transition-state theory on r²SCAN+rVV10 (no better than guessing on published processes) predicts that the initial uptake of WOCl4 with no inhibitor on bare TiN(100) against amorphous Al2O3 terminated by 7.2 OH per nm² (10 Pa precursor partial pressure) (remark: this method missed its lab check on sticking probabilities; first steps on ideal surfaces, not a film's selectivity; one patch of a glass that a learned potential made; the slab has a lower form; this approach missed its lab check on selectivity; uptake on Al2O3 may be too high; uptake on TiN(100) may be too high) has a log10 of the uptake rate ratio, TiN(100) versus Al2O3, 250 °C of 0.0, a log10 of the uptake rate ratio, TiN(100) versus Al2O3, 400 °C of 0.0 and a log10 of the uptake rate ratio, TiN(100) versus Al2O3, 550 °C of 0.0.